At the r²SCAN+rVV10 level, La8GeP5 (I-4) shows a band centre from the Fermi level (filled shells, Ge 4p) of -1.58 eV, an electrons per atom (filled shells, P 3p) of 3.7 and a band centre from the Fermi level (filled shells, P 3p) of -2.77 eV.